Calculated properties

Q: What does r2SCAN give for the chromium silver zinc telluride Cr4AgZnTe8 in F-43m?
A: The density is 6.201 g/cm³, the mean distance to the nearest neighbour is 2.699 Å, the lattice constant a is 11.45 Å and the mean distance from the Te site to its 4 nearest neighbours is 2.732 Å.

Q: What does PBEsol give for Pb4MgSe4Te in R3m?
A: The density is 7.740 g/cm³, the mean distance to the nearest neighbour is 2.978 Å, the lattice constant a is 4.278 Å, the lattice constant c is 52.66 Å and the mean distance from the Mg site to its 6 nearest neighbours is 2.898 Å.

Task: estimate the PBEsol result for MnFe3PdNi3 intermetallic in Imm2.
Answer: density 9.065 g/cm³, mean distance to the nearest neighbour 2.494 Å, lattice constant a 3.589 Å, lattice constant b 3.602 Å, lattice constant c 14.31 Å and mean distance from the Pd site to its 12 nearest neighbours 2.573 Å

Q: What does r2SCAN give for Au2InSb in P21/m (P21/m order with 40% unlike pairs)?
A: The density is 11.88 g/cm³ and the mean distance to the nearest neighbour is 2.777 Å.

Task: estimate the r2SCAN result for Cs2TiCl2Br4 in I4/mmm.
Answer: density 3.850 g/cm³, mean distance to the nearest neighbour 2.746 Å, lattice constant a 7.530 Å, lattice constant c 10.71 Å and mean distance from the Ti site to its 6 nearest neighbours 2.468 Å

Task: estimate the r2SCAN result for LaAu2SbAs in P4/nmm.
Answer: density 10.26 g/cm³, mean distance to the nearest neighbour 2.814 Å, lattice constant a 4.823 Å, lattice constant c 10.15 Å and mean distance from the Au site to its first shell of neighbours 2.698 Å

Q: What does r2SCAN give for In4C2SSe in I-4?
A: The density is 5.759 g/cm³, the mean distance to the nearest neighbour is 2.305 Å, the lattice constant a is 5.641 Å, the lattice constant c is 10.77 Å and the mean distance from the In site to its 2 nearest neighbours is 2.181 Å.

Task: estimate the r2SCAN result for the cadmium tin zinc oxide CdSnZn2O4 in P2/m.
Answer: density 7.278 g/cm³, mean distance to the nearest neighbour 2.191 Å, lattice constant a 5.526 Å, lattice constant b 3.236 Å, lattice constant c 5.728 Å and β of the conventional cell 108.5 °

Q: What does rVV10 give for TiVSTe3 in P3m1?
A: The density is 5.616 g/cm³, the mean distance to the nearest neighbour is 2.655 Å, the lattice constant a is 3.670 Å, the lattice constant c is 13.02 Å and the mean distance from the V site to its 3 nearest neighbours is 2.388 Å.

Q: What does r2SCAN give for AgInBi intermetallic in R3m?
A: The density is 9.408 g/cm³, the mean distance to the nearest neighbour is 2.954 Å, the lattice constant a is 3.509 Å, the lattice constant c is 21.43 Å and the mean distance from the Bi site to its 12 nearest neighbours is 3.384 Å.

Q: What does HSE06 give for CuAgMgSiSe2Te2 in C2?
A: The density is 4.994 g/cm³, the mean distance to the nearest neighbour is 2.464 Å, the lattice constant a is 8.411 Å, the lattice constant b is 11.72 Å, the lattice constant c is 5.973 Å and the β of the conventional cell is 134.0 °.

Q: What does r2SCAN give for K3SeF in Pm-3m?
A: The density is 2.702 g/cm³, the mean distance to the nearest neighbour is 2.759 Å, the lattice constant a is 5.096 Å and the mean distance from the Se site to its 12 nearest neighbours is 3.603 Å.